DFT results

1. ScOI [C2/m, #12]: r2SCAN+rVV10 Sc 3d orbital occupancy per atom 1.3, occupied Sc 3d band center relative to the valence band maximum -4.03 eV, O 2p orbital occupancy per atom 4.9, occupied O 2p band center relative to the valence band maximum -4.41 eV, I 5p orbital occupancy per atom 5.3, occupied I 5p band center relative to the valence band maximum -1.99 eV
2. Mg2RhIr intermetallic [Cm, #8]: DFT (r2SCAN) Rh 4d orbital occupancy per atom 8.7, Rh 4d-band center vs. E_F (occupied states) -2.52 eV, Ir 5d orbital occupancy per atom 8.4, Ir 5d-band center vs. E_F (occupied states) -2.71 eV
3. PtTe2Br [C2/m, #12]: r2SCAN+rVV10 Pt 5d orbital occupancy per atom 8.9, Pt 5d-band center vs. E_F (occupied states) -3.79 eV, Te 5s orbital occupancy per atom 1.9, Te 5s-band center vs. E_F (occupied states) -11.38 eV, Te 5p orbital occupancy per atom 3.8, Te 5p-band center vs. E_F (occupied states) -3.43 eV
4. Ni3B (nickel boride) [Cmcm, #63]: DFT (r2SCAN) Ni 3d orbital occupancy per atom 8.8, Ni 3d-band center vs. E_F (occupied states) -2.12 eV, B 2p orbital occupancy per atom 2.8, B 2p-band center vs. E_F (occupied states) -4.99 eV
5. EuY2F8 (europium yttrium fluoride) [Cm, #8]: DFT (r2SCAN) F 2p orbital occupancy per atom 5.6, occupied F 2p band center relative to the valence band maximum -7.73 eV
6. HfZrZn2Ga2 intermetallic [P-3m1, #164]: DFT (r2SCAN) Hf 5d orbital occupancy per atom 3.4, Hf 5d-band center vs. E_F (occupied states) -2.44 eV, Zr 4d orbital occupancy per atom 3.3, Zr 4d-band center vs. E_F (occupied states) -2.15 eV, Zn 3d orbital occupancy per atom 9.9, Zn 3d-band center vs. E_F (occupied states) -7.80 eV
7. UI3Cl [C2/m]: r2SCAN+rVV10 U 6d orbital occupancy per atom 2.3, U 5f orbital occupancy per atom 2.9, occupied U 5f band center relative to the valence band maximum -0.64 eV, I 5p orbital occupancy per atom 5.1, occupied I 5p band center relative to the valence band maximum -1.93 eV, Cl 3p orbital occupancy per atom 5.2
8. ScAlGe2 (scandium aluminum germanide) [I4/mmm, #139]: DFT (r2SCAN) Ge 4p orbital occupancy per atom 2.8, Ge 4p-band center vs. E_F (occupied states) -3.59 eV
9. C8H14Cl5InN6O3 [P-1, #2]: r2SCAN+rVV10 O 2p orbital occupancy per atom 4.7, occupied O 2p band center relative to the valence band maximum -3.74 eV, N 2p orbital occupancy per atom 3.6, occupied N 2p band center relative to the valence band maximum -5.86 eV, H 1s orbital occupancy per atom 0.5, occupied H 1s band center relative to the valence band maximum -6.98 eV
10. Co5Sc2SiB2 [P4/mbm, #127]: DFT (r2SCAN) Sc 3d orbital occupancy per atom 2.0, Sc 3d-band center vs. E_F (occupied states) -2.73 eV, Co 3d orbital occupancy per atom 7.9, Co 3d-band center vs. E_F (occupied states) -2.21 eV, Si 3p orbital occupancy per atom 3.0, Si 3p-band center vs. E_F (occupied states) -4.35 eV
11. Sc8As3PSe4 [R-3m, #166]: DFT (r2SCAN) P 3p orbital occupancy per atom 4.1, P 3p-band center vs. E_F (occupied states) -3.66 eV, Se 4p orbital occupancy per atom 4.8, Se 4p-band center vs. E_F (occupied states) -4.78 eV
12. Ba2Ni2In intermetallic [R-3m, #166]: r2SCAN+rVV10 In 5p orbital occupancy per atom 2.9, In 5p-band center vs. E_F (occupied states) -2.51 eV
13. CoAuTe4 (cobalt gold telluride) [P2/m, #10]: r2SCAN+rVV10 Co 3d orbital occupancy per atom 7.9, Co 3d-band center vs. E_F (occupied states) -2.00 eV, Au 5d orbital occupancy per atom 9.5, Au 5d-band center vs. E_F (occupied states) -5.23 eV, Te 5s orbital occupancy per atom 1.9, Te 5s-band center vs. E_F (occupied states) -11.80 eV
14. L12 Al3Tm: DFT (r2SCAN) Tm 5d orbital occupancy per atom 2.8, Tm 5d-band center vs. E_F (occupied states) -2.61 eV, Al 3p orbital occupancy per atom 2.0, Al 3p-band center vs. E_F (occupied states) -3.41 eV
15. V3SBr4Cl3 [Cm, #8]: r2SCAN+U+rVV10 Cl 3p orbital occupancy per atom 5.4, occupied Cl 3p band center relative to the valence band maximum -3.12 eV
16. CaMg4Pd2 intermetallic [P4_2/mnm, #136]: DFT (r2SCAN) Pd 4d orbital occupancy per atom 9.7, Pd 4d-band center vs. E_F (occupied states) -3.10 eV
17. Ba2InRhO6 (barium indium rhodium oxide) [Fm-3m, #225]: DFT (r2SCAN) Ba 5p orbital occupancy per atom 5.9, Ba 5p-band center vs. E_F (occupied states) -11.21 eV, In 5s orbital occupancy per atom 0.5, In 5s-band center vs. E_F (occupied states) -6.73 eV, In 5p orbital occupancy per atom 0.7, In 5p-band center vs. E_F (occupied states) -4.66 eV
18. Mg2In6Sn intermetallic [P-1, #2]: DFT (r2SCAN) In 5s orbital occupancy per atom 1.3, In 5s-band center vs. E_F (occupied states) -5.10 eV, In 5p orbital occupancy per atom 2.1, In 5p-band center vs. E_F (occupied states) -3.23 eV, Sn 5s orbital occupancy per atom 1.6, Sn 5s-band center vs. E_F (occupied states) -6.89 eV
19. Y3Pd2Sn3 [Cmcm]: DFT (r2SCAN) Y 4d orbital occupancy per atom 2.0, Y 4d-band center vs. E_F (occupied states) -2.23 eV, Pd 4d orbital occupancy per atom 9.3, Pd 4d-band center vs. E_F (occupied states) -3.47 eV, Sn 5s orbital occupancy per atom 1.3, Sn 5s-band center vs. E_F (occupied states) -7.83 eV
20. ScNbCo [C2/m]: DFT (r2SCAN) Sc 3d orbital occupancy per atom 1.8, Sc 3d-band center vs. E_F (occupied states) -1.78 eV, Nb 4d orbital occupancy per atom 4.5, Nb 4d-band center vs. E_F (occupied states) -2.19 eV, Co 3d orbital occupancy per atom 7.9, Co 3d-band center vs. E_F (occupied states) -2.12 eV
21. TiCs2Se2S [P-1, #2]: r2SCAN+rVV10 S 3p orbital occupancy per atom 4.8, occupied S 3p band center relative to the valence band maximum -2.32 eV
22. Cs2CeScSe4 (cesium cerium scandium selenide) [P-3m1, #164]: r2SCAN+rVV10 Cs 5p orbital occupancy per atom 6.0, occupied Cs 5p band center relative to the valence band maximum -9.75 eV, Ce 5d orbital occupancy per atom 1.8, Ce 4f orbital occupancy per atom 1.2, occupied Ce 4f band center relative to the valence band maximum -0.30 eV, Sc 3d orbital occupancy per atom 1.5
23. Sr3CaRh [Ima2]: DFT (r2SCAN) Rh 4d orbital occupancy per atom 9.1, Rh 4d-band center vs. E_F (occupied states) -1.75 eV
24. La5Pd2Au2 intermetallic [Cmce, #64]: DFT (r2SCAN) La 5d orbital occupancy per atom 2.2, La 5d-band center vs. E_F (occupied states) -1.92 eV, La 4f orbital occupancy per atom 0.2, La 4f-band center vs. E_F (occupied states) -1.96 eV, Pd 4d orbital occupancy per atom 9.2, Pd 4d-band center vs. E_F (occupied states) -3.42 eV
25. Y2Pd3Ge5 [Ibam]: DFT (r2SCAN) Ge 4p orbital occupancy per atom 2.8, Ge 4p-band center vs. E_F (occupied states) -3.82 eV
26. SnGa2Pt2RhY3 [Amm2, #38]: DFT (r2SCAN) Y 4d orbital occupancy per atom 2.1, Y 4d-band center vs. E_F (occupied states) -2.71 eV, Rh 4d orbital occupancy per atom 8.4, Rh 4d-band center vs. E_F (occupied states) -2.44 eV, Pt 5d orbital occupancy per atom 9.0, Pt 5d-band center vs. E_F (occupied states) -3.57 eV
27. C10H22I2N10NiS2 [P-1, #2]: r2SCAN+rVV10 H 1s orbital occupancy per atom 0.6, occupied H 1s band center relative to the valence band maximum -7.11 eV, S 3p orbital occupancy per atom 3.8, occupied S 3p band center relative to the valence band maximum -3.30 eV, I 5p orbital occupancy per atom 5.7, occupied I 5p band center relative to the valence band maximum -0.63 eV
28. CaTi4Ir5 [P4/mmm]: DFT (r2SCAN) Ti 3d orbital occupancy per atom 2.8, Ti 3d-band center vs. E_F (occupied states) -3.24 eV, Ir 5d orbital occupancy per atom 8.0, Ir 5d-band center vs. E_F (occupied states) -3.57 eV
29. La2CuAu4Al3 [P-4m2]: DFT (r2SCAN) La 5d orbital occupancy per atom 2.2, La 5d-band center vs. E_F (occupied states) -2.37 eV, La 4f orbital occupancy per atom 0.2, La 4f-band center vs. E_F (occupied states) -1.89 eV, Cu 3d orbital occupancy per atom 9.8, Cu 3d-band center vs. E_F (occupied states) -2.55 eV
30. C9H10N4S2 [P-1, #2]: r2SCAN+rVV10 S 3p orbital occupancy per atom 3.8, occupied S 3p band center relative to the valence band maximum -4.13 eV
31. Y2RhIrB2N2 [P-4m2]: DFT (r2SCAN) Y 4d orbital occupancy per atom 1.6, Y 4d-band center vs. E_F (occupied states) -3.85 eV, Rh 4d orbital occupancy per atom 8.2, Rh 4d-band center vs. E_F (occupied states) -3.24 eV, Ir 5d orbital occupancy per atom 7.9, Ir 5d-band center vs. E_F (occupied states) -3.47 eV
32. Cu2ZnSnS4 [I-42m]: DFT (r2SCAN) Sn 5p orbital occupancy per atom 2.0, S 3p orbital occupancy per atom 4.9, occupied S 3p band center relative to the valence band maximum -4.22 eV